Calculated properties

[HSE] Zn2NiSc3 in P4/mmm, No. 123, (110) surface, 4.6 Å thick film: work function Φ = 3.6 eV
[HSE] AlFe2, slab model of the (0001) surface, ~10 Å thick ({111} of the parent cubic lattice), outermost Fe replaced by Cr (remark: doubtful): work function Φ = 3.8 eV
[HSE] GaNi2Mg, slab model of the (110) surface, ≈8 Å thick, Ga → Sn substitution at the outermost Ga sites: work function Φ = 4.1 eV
[r2SCAN+D3(BJ)] Nb2Y2C3 in C2/m, No. 12, (110) surface, 9.7 Å thick film: work function Φ = 2.4 eV
[r2SCAN+D3(BJ)] UTcC2 in Pnma, (001) surface, 16.4 Å film: work function Φ = 4.7 eV
[HSE] Mo3TaC2N2 in P-6m2, No. 187, (11-20) surface, 5.8 Å thick film: work function Φ = 4.0 eV
[GGA-PBEsol] SnZnCa in F-43m, No. 216, (110) surface, 7.0 Å thick film (remark: doubtful): work function Φ = 3.9 eV
[GGA-PBEsol] W2NbSi6 in I4/mmm, No. 139, (110) surface, 6.8 Å thick film: work function Φ = 4.3 eV
[r2SCAN-L] Pd4Ti in I4/m, No. 87, (110) surface, 8.7 Å thick film: work function Φ = 4.4 eV
[HSE] Ti2ScN2 in Immm, No. 71, (010) surface, 4.1 Å thick film: work function Φ = 2.8 eV
[r²SCAN] Ir2Ba2BGe2 in C2/m, No. 12, (010) surface, 10.7 Å thick film: work function Φ = 3.4 eV
[GGA-PBEsol] NiCo4 in Immm, No. 71, (001) surface, 6.1 Å thick film: work function Φ = 4.6 eV
[HSE] rock-salt InAs in Fm-3m, (110) surface, 8.0 Å film: work function Φ = 4.9 eV [measured: InAs (F-43m): work function = 4.9 eV (single crystal, (110) face, cleaved facet)]
[GGA-PBEsol] PtPd2Au in C2/m, (11-20) surface, 6.9 Å film: work function Φ = 5.0 eV
[AM05] Pd4CuSn in C2/m, (010) surface, 8.6 Å film: work function Φ = 4.3 eV
[MS-PBEl] FeReP, slab model of the (010) surface, thickness: approx. 8 Å: work function Φ = 4.8 eV